{"compound": "IrTe2", "space_group": "P-3m1", "system": "sheet, 3 layers", "method": "PBE+D3(BJ)", "cleavage energy [J m⁻²]": 1.11}